DFT results

The (10-14) surface of RbCeSe2 (R-3m) (ending in Se over RbCe, from the bulk band edges) was studied in r²SCAN+rVV10, where its EA equals 2.38 eV.

The (24-1) surface of NaYO$_{2}$ (C2/c, No. 15) (outermost layer NaYO$_{2}$, subsurface NaYO$_{2}$, from the bulk band edges) was studied in DFT-r2SCAN, where its EA equals -0.16 eV.

The (11-20) surface of 4H-SiC (outermost layer SiC, subsurface SiC, from the bulk band edges) was studied in DFT-r2SCAN, where its EA equals 3.48 eV. When SiC (4H, P63mc) is measured, the electron affinity is 3.17 eV.

The (110) surface of VRuAs (F-43m) (ending in VRuAs over VRuAs, from the bulk band edges) was studied in DFT-HSE06, where its EA equals 3.37 eV.

The (1110) surface of Zn$_{4}$BeS$_{5}$ (I-4m2, No. 119) (outermost layer Zn$_{4}$BeS$_{5}$, subsurface Zn$_{4}$BeS$_{5}$, from the bulk band edges) was studied in DFT-r2SCAN, where its EA equals 3.20 eV.

Within DFT-r2SCAN, the (110) surface of Mg2Ge3O8 (C2/m) (ending in O over O and Mg, from the bulk band edges) is found to have an EA of 3.83 eV.

Within DFT-HSE06, the (011) surface of La7GdO12 (I212121) (ending in LaO2 over O, 2 La, O, LaO2 and Gd, from the bulk band edges) is found to have an EA of 0.03 eV.

The (10-11) surface of Ba$_{3}$Al$_{3}$P$_{5}$ (R-3c, No. 167) (outermost layer Al, subsurface Al and P, from the bulk band edges) was studied in DFT-HSE06, where its EA equals 2.89 eV.

The (10-11) surface of La$_{4}$Ti$_{3}$O$_{12}$ (R-3, No. 148) (outermost layer O, subsurface Ti, from the bulk band edges) was studied in DFT-HSE06, where its EA equals 2.66 eV.

The (01-12) surface of K3YV2O8 (P-3m1) (ending in O over KO, from the bulk band edges) was studied in DFT-r2SCAN, where its EA equals 2.97 eV.

The (001) surface of LiBa$_{2}$GaS$_{4}$ (P2$_{1}$/m, No. 11) (outermost layer Ba, subsurface S, from the bulk band edges) was studied in DFT-HSE06, where its EA equals 1.53 eV.

The (11-1) surface of AgBS$_{2}$ (C2/c, No. 15) (outermost layer S, subsurface Ag, from the bulk band edges) was studied in r²SCAN+rVV10, where its EA equals 4.62 eV.